Within r²SCAN, a Zn atom (bonded to 4 O; 3.24 Å from the defect) at an O vacancy holding one H (charge +1; as H on metal; the missing O was bonded to 1 In, 1 Ga and 1 Zn; nearest metals Zn at 1.9 Å, In at 2.1 Å, Ga at 2.7 Å, Zn at 3.4 Å and Zn at 3.4 Å) in low-density amorphous InGaZnO₄ (5.53 g/cm³) (remark: such values missed their lab check; a learned potential made the glass; includes a lasting rearrangement of the glass) is found to have a ⁶⁷Zn quadrupolar coupling constant C_Q of 9.0 MHz and an EFG asymmetry parameter η of 0.55.

Within rev-vdW-DF2//r²SCAN+rVV10, bis(ethylbenzene)molybdenum adsorbed on a full inhibitor layer of acetic acid (bound by AcOH + OH* → C2H3O2* + H2O; 3.4 per nm²) on non-crystalline SiO₂ with 4.1 surface OH groups per square nanometer (1.45 nm² supercell) (remark: not checked against measurements; one patch of a glass that a learned potential made; the slab has a lower form) is found to have a ΔE_ads for the molecularly adsorbed state (negative = stable) of -0.56 eV.